Within r²SCAN+rVV10, a vanadium aluminum carbide (10-10) [P63/mmc]/LaAsTe(101) [Pnma] junction (remark: this method failed a lab check: work of separation) is found to have a W_sep of 1.38 J/m^2.
Within r²SCAN+rVV10, P63/mmc Mg(0001) on I4/mcm W2B(101) is found to have a W_sep of 2.88 J/m^2, a minimum atom–atom distance between film and substrate of 2.36 Å and a ΔΦ (film relative to the substrate) of -0.584 eV.
a TaMoN(001) [P4/nmm]/copper germanide (001) [Pmmn] junction was studied in r²SCAN+rVV10, where its W_sep equals 1.60 J/m^2, its minimum atom–atom distance between film and substrate equals 2.20 Å and its ΔΦ (film relative to the substrate) equals -1.95 eV.
Within r²SCAN+rVV10, a magnesium titanate (0001) [R-3]/cadmium selenide (0001)B [P63mc] junction, lattice match 2 is found to have a W_sep of 1.01 J/m^2, a minimum atom–atom distance between film and substrate of 2.28 Å and an interface dipole potential of -0.273 eV.
Within r²SCAN+rVV10, a SrGa4(101) [I4/mmm]/Ta2AlC(0001) [P63/mmc] junction is found to have a W_sep of 3.56 J/m^2, a minimum atom–atom distance between film and substrate of 2.59 Å and a ΔΦ (film relative to the substrate) of -0.852 eV.
Within r²SCAN+rVV10, a RbHoS2(10-14) [R-3m]/indium phosphide (110) [F-43m] junction is found to have a W_sep of 0.634 J/m^2, a minimum atom–atom distance between film and substrate of 2.62 Å and an interface dipole potential of -1.32 eV.
palladium(001) on top of sodium fluoride (001) was studied in r²SCAN+rVV10 (remark: this method failed a lab check: a work of adhesion's change between two substrates), where its W_sep equals 0.480 J/m^2, its work of adhesion (lesser of the work of separation and twice the metal surface energy) equals 0.480 J/m^2 and its contact angle equals 140 degrees.
Within r²SCAN+rVV10, a LaMg3(110) [Fm-3m]/ruthenium dioxide (100) [P42/mnm] junction is found to have a W_sep of 5.11 J/m^2, a minimum atom–atom distance between film and substrate of 1.98 Å and a ΔΦ (film relative to the substrate) of -2.25 eV.